Computed values

According to r2SCAN molecular dynamics, a struck O lattice atom in HfO2 (hafnium dioxide) (monoclinic baddeleyite structure, axes a < b < c, β = 99°, bonded to 3 Hf, 192-atom cell at 0 K, kicked along [0.79 -1 0.68], 33° from pointing at a bonded neighbour, on a line that passes 1.0 Å from the O atom 2.6 Å ahead, one trajectory after a recoil of 29.7 eV) has a PKA kinetic energy at t = 2.97 fs of 25.78 eV, a PKA kinetic energy at t = 4.18 fs of 21.48 eV, a PKA kinetic energy at t = 5.44 fs of 16.78 eV, a PKA kinetic energy at t = 8.34 fs of 16.72 eV, a PKA kinetic energy at t = 12.16 fs of 18.01 eV and a PKA kinetic energy at t = 18.36 fs of 13.33 eV.